DFT results

Calculations on ScSiSe3 (R-3, #148) with r2SCANh yield a calculated band gap of 2.10 eV. Calculations on Ga2Se2Te (I4_1md, #109) ((100) plane strained biaxially by -0.5%) with GGA-PBEsol yield a calculated band gap of 1.53 eV. With HSE, we obtain for Bi2SbS4 (Imma, #74) (+2% [100] uniaxial strain, lateral dimensions fixed) a calculated band gap of 0.00 eV. With r2SCAN+rVV10, we obtain for Sn2As2Se5 (P-3m1, #164) (+3% [1-100]/[0001] shear strain) a calculated band gap of 0.24 eV. With rSCAN, we obtain for Ba2Au5BiSb2 (barium gold bismuth antimonide) (P-4m2, #115) a calculated band gap of 0.00 eV. With HSE, we obtain for C15 ScNi2 a calculated band gap of 0.00 eV. With LDA, we obtain for GeNi6Ga (P4/mmm, #123) a calculated band gap of 0.00 eV. With HSE, we obtain for AgRu2Al3In (Amm2) a calculated band gap of 0.00 eV. With rev-vdW-DF2, we obtain for NbWSe5 (P21/m) a calculated band gap of 0.00 eV. Calculations on InAl3STe5 (Cm) (at 3 GPa) with DD-r2SCANH yield a calculated band gap of 1.31 eV. Calculations on RaAs2O6 (P-31m, #162) with HSE yield a calculated band gap of 5.18 eV. With LAK, we obtain for ScRuIn5 intermetallic (P4/mmm, #123) a calculated band gap of 0.00 eV. With HSE, we obtain for Rb2SnPbAsBi (Pm, #6) a calculated band gap of 0.42 eV. Calculations on MnSn2O2Cl2 (C2/m, #12) (all spins aligned parallel) with LDA+U yield a calculated band gap of 1.25 eV. With PBEsol0, we obtain for AgCl3 (silver chloride) (R-3m, #166) a calculated band gap of 2.73 eV. Calculations on WIr2 intermetallic (C2/m, #12) (lattice fixed to that of WCo2) with HSE yield a calculated band gap of 0.00 eV.